First-principles data

| compound | space group | measured | functional | result |
|---|---|---|---|---|
| monoclinic Ca₂Zr₃O₈ | C2/m | - | SCAN | ρ 4.32 g/cm^3 |
| orthorhombic CaSbS₂Br | Pnma | - | r²SCAN+rVV10 | ρ 3.84 g/cm^3; formation energy ΔEcp relative to the most competing phases 8 meV atom⁻¹; crystal binding energy relative to isolated atoms 3.87 eV/atom |
| Ca2AuN | Cmcm | - | r2SCAN meta-GGA | ρ 6.15 g/cm^3; formation energy ΔEcp relative to the most competing phases -38 meV atom⁻¹; crystal binding energy relative to isolated atoms 4.01 eV/atom; DOS at the Fermi level 0.08 per eV per atom |
| orthorhombic TlIn₂GaSe₄ | I222 | - | r2SCAN meta-GGA | ρ 6.18 g/cm^3; formation energy ΔEcp relative to the most competing phases 62 meV atom⁻¹; crystal binding energy relative to isolated atoms 3.10 eV/atom |
| triclinic Bi₁₅Sc₁₆NbO₄₈ | P1 | - | r2SCAN meta-GGA | ρ 7.20 g/cm^3; formation energy ΔEcp relative to the most competing phases 78 meV atom⁻¹; crystal binding energy relative to isolated atoms 5.58 eV/atom |
| rhombohedral Cs₄CaBr₆ | R3̄c | - | r²SCAN+rVV10 | ρ 3.86 g/cm^3; formation energy ΔEcp relative to the most competing phases 2 meV atom⁻¹; crystal binding energy relative to isolated atoms 3.44 eV/atom |
| TlCu4Se3 | P4/mmm | - | r2SCAN meta-GGA | ρ 7.44 g/cm^3; formation energy ΔEcp relative to the most competing phases 18 meV atom⁻¹; crystal binding energy relative to isolated atoms 3.40 eV/atom; DOS at the Fermi level 0.35 per eV per atom |
| trigonal Hf₃Te₂ | P3̄m1 | - | optB86b-vdW | ρ 10.46 g/cm^3; formation energy ΔEcp relative to the most competing phases 376 meV atom⁻¹; DOS at the Fermi level 1.09 per eV per atom |
| cubic CaCd₃Se₄ | P4̄3m | - | r²SCAN+rVV10 | ρ 4.81 g/cm^3; formation energy ΔEcp relative to the most competing phases 111 meV atom⁻¹; crystal binding energy relative to isolated atoms 3.14 eV/atom |
| Sr2SnS4 | Ama2 | Sr2SnS4 (orthorhombic): density = 3.76 g/cm³ (calculated from X-ray cell) | r²SCAN+rVV10 | ρ 3.75 g/cm^3; formation energy ΔEcp relative to the most competing phases 20 meV atom⁻¹; crystal binding energy relative to isolated atoms 4.46 eV/atom |
| hexagonal Ta₂Ni₃Ga | P6₃/mmc | - | r²SCAN+rVV10 | ρ 12.85 g/cm^3; formation energy ΔEcp relative to the most competing phases 28 meV atom⁻¹; crystal binding energy relative to isolated atoms 6.09 eV/atom; DOS at the Fermi level 0.99 per eV per atom |
| tetragonal NiMn₂N₂ | I4/mmm | - | r2SCAN meta-GGA | ρ 6.70 g/cm^3; formation energy ΔEcp relative to the most competing phases -4 meV atom⁻¹; crystal binding energy relative to isolated atoms 4.61 eV/atom; DOS at the Fermi level 0.23 per eV per atom |